DFT results

compound  space group  case  theory  result
ordered Hg0.25Zn0.75Te  Cm  -  Stillinger-Weber (force field)  lowest Γ-point phonon frequency excluding acoustic modes (imaginary reported as negative) 48.46 cm^-1
Al7N2P3As2  Imm2  -  GFN1-xTB (tight binding)  lowest Γ-point phonon frequency excluding acoustic modes (imaginary reported as negative) 47.18 cm^-1
In4Te5O  Cm  -  SevenNet-l3i5+D3(BJ) (machine-learned potential)  lowest Γ-point phonon frequency excluding acoustic modes (imaginary reported as negative) 25.32 cm^-1
TaNbSb2O10  Pm  -  MACE-MPA-0+D3(BJ) (machine-learned potential)  lowest Γ-point phonon frequency excluding acoustic modes (imaginary reported as negative) -134.4 cm^-1
Ag4In4Se7S  R3m  -  SevenNet-l3i5 (machine-learned potential)  lowest Γ-point phonon frequency excluding acoustic modes (imaginary reported as negative) 22.92 cm^-1
Hf2ZrSe6  P-3m1  -  PBE+D3(BJ)  lowest Γ-point phonon frequency excluding acoustic modes (imaginary reported as negative) 20.89 cm^-1
ScGaN2  R-3m  -  GGA-PBE  lowest Γ-point phonon frequency excluding acoustic modes (imaginary reported as negative) 125.4 cm^-1; ε∞ (isotropic average) 9.075
aluminum niobate  P2/c  -  GGA-PBEsol  lowest Γ-point phonon frequency excluding acoustic modes (imaginary reported as negative) 153.8 cm^-1; ε∞ (isotropic average) 5.046; direction-averaged n(0) 2.246
BN  -  sheet, +2.4% uniaxial strain along a shortest lattice vector, other dimensions held  LDA  lowest Γ-point phonon frequency excluding acoustic modes (imaginary reported as negative) 824.4 cm^-1
PbSrGe2O6  P4/mmm  -  r²SCAN  lowest Γ-point phonon frequency excluding acoustic modes (imaginary reported as negative) 59.78 cm^-1
barium sulfide  P6_3/mmc  uniaxial strain ∥ [1-100]: +0.8%  GGA-PBE  lowest Γ-point phonon frequency excluding acoustic modes (imaginary reported as negative) 45.83 cm^-1
AlB5As6  Amm2  -  GFN1-xTB (tight binding)  lowest Γ-point phonon frequency excluding acoustic modes (imaginary reported as negative) -270.5 cm^-1
Ti5TaO10  Amm2  -  MACE-MPA-0 (machine-learned potential)  lowest Γ-point phonon frequency excluding acoustic modes (imaginary reported as negative) -90.18 cm^-1
NbWCO  Pmma  -  PET-MAD-S 1.6 (machine-learned potential)  lowest Γ-point phonon frequency excluding acoustic modes (imaginary reported as negative) -215.9 cm^-1
zinc indium sulfide  -  nanosheet, in-plane εxx = εyy = +2.4%  GGA-PBE  lowest Γ-point phonon frequency excluding acoustic modes (imaginary reported as negative) 22.59 cm^-1
Mg2LaNbO6  Fm-3m  -  GGA-PBEsol  lowest Γ-point phonon frequency excluding acoustic modes (imaginary reported as negative) -296.7 cm^-1